## interstitial Sc in amorphous Si₃N₄, +1 charge state, average over supercells
PBEsol on r2SCAN geometries results
remark: not checked against measurements; a learned potential made the glass; the guest binds to a flaw of the glass in some cells; a lower path may be missing
energy barrier to migrate 10 Å from the most stable site: 4.26 eV

## gas-phase reaction Si(OMe)3(OiPr) → Si(OH)(OMe)3 + propene
transition-state theory on r2SCAN-D4//PBE0-D3(BJ) results
remark: not checked against measurements
lg(k∞/s⁻¹) at T = 200 °C: -11.8
lg(k∞/s⁻¹) at T = 300 °C: -7.3
lg(k∞/s⁻¹) at T = 400 °C: -4.2

## restructured clean m-HfO₂(001) after adsorption of 0.9 HBr molecules per nm², lateral cell area of 1.05 nm²
r2SCAN+rVV10 results
E_HOMO of the slab's top half (vs. vacuum level): -7.74 eV
LUMO energy of the top half of the slab with respect to the vacuum level: -2.89 eV

## gas-phase reaction SiCl3I → SiCl3 + I
a collision-limit estimate on r2SCAN-D4//PBE0-D3(BJ) results
remark: not checked against measurements
common logarithm of an upper bound on the high-pressure-limit rate constant in s⁻¹ at 200 °C: -14.4
common logarithm of an upper bound on the high-pressure-limit rate constant in s⁻¹ at 300 °C: -8.9
common logarithm of an upper bound on the high-pressure-limit rate constant in s⁻¹ at 400 °C: -5.1